Calculated properties

formula & space group & system & method & remark & surface energy [J/m2] \\
\hline
trigonal HfZrO (11-20) surface & P3m1 & 6.5 Å film & r2SCAN & - & 2.07 \\
monoclinic W₅Mo₄ (100) surface & C2/m & 9.4 Å film & PET-OMAD-S (machine-learned potential) & - & 4.04 \\
Mg3BN3 & P4/mmm & (110) surface, 8.7 Å film & PET-MAD-S 1.6 (machine-learned potential) & - & 0.86 \\
orthorhombic Rb₂CdO₂ (001) surface & Pbcn & 6.3 Å film & PET-OMat-S (machine-learned potential) & - & 0.24 \\
tetragonal Hf₅N₄ (100) surface & I4/m & 10.6 Å film & HSE06 & doubtful: it includes the strain energy of another functional's geometry & 2.22 \\
cubic MgLa₂Al (110) surface & Fm-3m & 8.1 Å film & SevenNet-l3i5 (machine-learned potential) & - & 0.57 \\
Pt3Pd2Zn4 & P-3m1 & (11-20) surface, 6.4 Å film & r2SCAN & - & 1.46 \\
Ag2Al7 & P-31m & (11-20) surface, 10.2 Å film & EAM (force field) & - & 1.06 \\
trigonal CoNi₃Cu₂ (11-20) surface & P3m1 & 4.9 Å film & r2SCAN & - & 2.30 \\
tetragonal Nb₂MnPd (110) surface & P4/mmm & 6.1 Å film & HSE06 & doubtful: it includes the strain energy of another functional's geometry & 2.27 \\
monoclinic Sr₂AlGeAs (010) surface & P2₁/m & 12.8 Å film & r2SCAN & - & 0.85 \\
Sc5Cu4Al & P4/mmm & (101) surface, 12.6 Å film & BEEF-vdW & doubtful: it includes the strain energy of another functional's geometry & 1.60 \\
tetragonal CaCo₂As₂ (101) surface & I4/mmm & 11.0 Å film & vdW-DF-cx & doubtful: it includes the strain energy of another functional's geometry & 1.34 \\
Ta4SiSe8 & F-43m & (001) surface, 10.3 Å film & r²SCAN+SOC & - & 0.26 \\
orthorhombic MgMnZn₆ (010) surface & Amm2 & 8.3 Å film & AM05 & doubtful: it includes the strain energy of another functional's geometry & 1.65 \\
monoclinic Pd₄Au₃Sn₂ (010) surface & C2/m & 4.1 Å film & PBEsol & - & 1.25 \\